DFT results

C3TaTi3 in Cmcm by GGA-PBEsol => Θ_D (elastic) 647.1 K
RhPt3 in Pmmn by GGA-PBEsol => Θ_D (elastic) 278.2 K
CoMo3Pt4 in Cmm2 by HSE => Θ_D (elastic) 356.9 K
Ta2FeZn in P4/mmm by LDA => Θ_D (elastic) 347.6 K
RhTi3 in Cmcm by r²SCAN => Θ_D (elastic) 419.2 K
Bi2ClInS4 in C2/m by GGA-PBEsol => Θ_D (elastic) 250.1 K
BaGe7P12 in R-3 by GGA-PBEsol => Θ_D (elastic) 347.8 K
PuSi2 in Cmmm by PET-OMat-S (machine-learned potential) => Θ_D (elastic) 307.5 K
NbNi6Ti5 in Immm by r²SCAN => Θ_D (elastic) 340.8 K
Co3Hf2NiSi4 in C222 by r²SCAN => Θ_D (elastic) 489.2 K
CFGdN2 in Cmcm by GGA-PBEsol => Θ_D (elastic) 412.5 K
AgAl4Au3O8 in R-3m by HSE => Θ_D (elastic) 445.5 K